ruthenium in P6$_{3}$/mmc, W$_{Ru}$ defect, 96-atom host supercell / DFT-r2SCAN / second principal value P$_{2}$ of the elastic dipole tensor 4.7 eV / largest principal component of the elastic dipole tensor P 6.0 eV